DFT results

HLE17 predicts that magnesium zirconium trioxide (#167) has a theoretical lowest direct bandgap of 4.582 eV. r2SCANh gives CsAuHgTe2 (Cmme) a theoretical lowest direct bandgap of 1.835 eV.